Simulation summary

one HCl molecule on free-standing graphene with a six-atom hole (one ring) whose 6 rim atoms are replaced by O | r2SCAN+rVV10 (remark: r2SCAN+rVV10 missed its lab check on the few such cases measured) | energy at the translocation transition state relative to the isolated gas species and membrane 0.46 eV | adsorption energy E_ads in the physisorbed state (negative when bound) -0.288 eV | permeation barrier from the physisorbed state 0.75 eV
one HCl molecule on free-standing monolayer h-BN with a triangular nine-atom hole (six B and three N) whose 9 rim atoms each carry one H | rev-vdW-DF2 on r2SCAN+rVV10 geometries (remark: r2SCAN+rVV10 missed its lab check on the few such cases measured; Cl comes free of the sheet; one such state, which may not be the lowest) | energy relative to the free gas (dissociated) -0.49 eV